FeMn(110) surface (space group #221), 5.8 Å thick by MACE-MPA-0 (machine-learned potential) → γ_surf 2.5 J/m2
Al2ZnNiZr2(010) surface (space group #12), 5.7 Å thick by PET-OMat-S (machine-learned potential) → γ_surf 1.7 J/m2
NbHfC2(11-20) surface (space group #187), 9.6 Å thick by GGA-PBEsol → γ_surf 3.7 J/m2
2H-AlP(10-10) surface, 10.0 Å thick by r2SCAN meta-GGA → γ_surf 0.9 J/m2